{"formula": "Sc3Te2S2", "sg": "C2/m", "xc": "r²SCAN", "volumetric mass density [g/cm^3]": 4.52, "decomposition energy ΔEd (compound minus competing phases) [meV/atom]": 51, "atomization energy per atom [eV atom⁻¹]": 5.00, "DOS(EF) [per eV per atom]": 0.30}
{"formula": "orthorhombic barium chloride", "xc": "r²SCAN", "volumetric mass density [g/cm^3]": 3.89, "decomposition energy ΔEd (compound minus competing phases) [meV/atom]": -2876, "atomization energy per atom [eV atom⁻¹]": 4.49, "expt.": "density 3.9 g/cm³ (given as relative density), cohesive energy 305.5 kcal/mol"}
{"formula": "sodium rhodium boride NaRh6B4", "sg": "P6/mmm, #191", "xc": "r²SCAN", "volumetric mass density [g/cm^3]": 7.52, "decomposition energy ΔEd (compound minus competing phases) [meV/atom]": 166, "atomization energy per atom [eV atom⁻¹]": 5.54, "DOS(EF) [per eV per atom]": 0.61}
{"formula": "calcium platinum tin oxide Ca7PtSn16O32", "sg": "P1, #1", "xc": "r²SCAN", "volumetric mass density [g/cm^3]": 5.61, "decomposition energy ΔEd (compound minus competing phases) [meV/atom]": 170, "atomization energy per atom [eV atom⁻¹]": 4.88}